First-principles data

We ran DD-r²SCANH on In2Zn3O6 (#160) and found that its calculated E_gap is 3.0 eV. Experiment gives In2Zn3O6 (lamellar, wurtzite-type ZnO slabs interspersed with InO3 lamella, R-3m) a band gap of 2.6 eV.
When CdCsAs (#129) is calculated with DFT (PBEsol) (remark: doubtful: the gap is so narrow that the bands may be crossed or inverted), the calculated E_gap is 0.1 eV.
We ran r2SCAN meta-GGA on OsSc2Zn3 (#123) (using the Mg3Sc2Os cell parameters) and found that its calculated E_gap is 0.0 eV.
We ran optB88-vdW on InTl2KBr4 (#10) (biaxial ε_∥ = -2.4%, (100) plane) and found that its calculated E_gap is 1.8 eV.
When 2H-chromium disulfide (#194) is calculated with optPBE-vdW, the calculated E_gap is 0.5 eV.
When stannite ZnAg2GeS4 is calculated with HSE06 hybrid DFT, the calculated E_gap is 1.8 eV. In the lab, it shows a band gap of 2.5 eV (tetragonal).
We ran OFR2 on Au2CaGe2 (#139) and found that its calculated E_gap is 0.0 eV.
When LaRu2Si2B (P4/mmm) (on the lattice of LaRu2Al2B) is calculated with r2SCAN meta-GGA, the calculated E_gap is 0.0 eV.
We ran HSE12s on CuBaGe3 (#107) and found that its calculated E_gap is 0.0 eV.
When tetragonal barium metaplumbate (#140) ((100) plane strained biaxially by +2%, remaining dimensions unchanged) is calculated with PBE0, the calculated E_gap is 1.0 eV.
We ran HISS+SOC on In3Al2NP4 (R3m) and found that its calculated E_gap is 0.6 eV.
When HgCdMgSe3 (#44) is calculated with DFT (PBEsol), the calculated E_gap is 0.5 eV.
When PdYP (#194) (biaxial ε_∥ = +2%, (0001) plane) is calculated with r2SCAN meta-GGA, the calculated E_gap is 0.0 eV.
When Al2Au2MgSr (#164) is calculated with HSE06 hybrid DFT, the calculated E_gap is 0.0 eV.
When CrCu2S4 (#121) is calculated with HISS, the calculated E_gap is 1.5 eV.
When FeF4 (Cmmm) (-0.75% uniaxial strain along [100]) is calculated with LC-ωPBE (remark: not the ground state), the calculated E_gap is 8.2 eV.
When CdPt3 (#166) is calculated with r2SCAN meta-GGA, the calculated E_gap is 0.0 eV.
When CuSrBaAs2 (#36) (+3% shear deformation between [001] and [010]) is calculated with BEEF-vdW (remark: doubtful: it relaxed to a cell whose proportions differ from the given one's by over 8%), the calculated E_gap is 0.0 eV.
We ran HSE06 hybrid DFT on In5As4Sb (I-4) (+1.2% shear strain between [001] and [110]) and found that its calculated E_gap is 0.3 eV.
We ran HSE06 hybrid DFT on SnNi6Ta (#123) (biaxial ε_∥ = +2%, (110) plane) and found that its calculated E_gap is 0.0 eV.
When Ru3AlTa (#63) is calculated with optB88-vdW, the calculated E_gap is 0.0 eV.
We ran revTPSS on MoZrN (#129) (under 12 GPa) and found that its calculated E_gap is 0.0 eV.
We ran TM on Ga3BN2P2 (P3m1) (on the lattice of Al3BN2P2) and found that its calculated E_gap is 0.0 eV.
We ran HSE06 hybrid DFT on Cu2Rh (#12) and found that its calculated E_gap is 0.0 eV.
We ran HSE06 hybrid DFT on FeMn2Ge (#216) and found that its calculated E_gap is 0.0 eV.
We ran DFT (PBEsol) on AuAgLi2S2 (#12) and found that its calculated E_gap is 1.3 eV.
When CdCa3BaTe5 (#8) (using the BaSrCa3Te5 cell parameters) is calculated with r2SCAN meta-GGA, the calculated E_gap is 1.7 eV.
We ran HSE06 hybrid DFT on AlGaBeSe4 (#82) and found that its calculated E_gap is 2.8 eV.
When Sn3SbO4F3 (#146) is calculated with DD-r²SCANH, the calculated E_gap is 4.4 eV.
We ran SCAN on MoRhCu2 (P4/mmm) and found that its calculated E_gap is 0.0 eV.
When NaZnSH (R-3m) is calculated with HSE06 hybrid DFT, the calculated E_gap is 3.9 eV.
When Zr3CuAu2Ga3Sn3 (P-1) (-1% biaxial strain in the (010) plane) is calculated with MS-PBEl, the calculated E_gap is 0.0 eV.